Computed values

Compound	Functional	Remark	Segregation energy relative to the most stable site in bulk Ru (negative = favourable) [eV]
Ta diffusion along the Σ13 (31-40)[0001] symmetric tilt grain boundary in hcp Ru	RPBE	the same calculation in r2SCAN missed its lab check	-0.85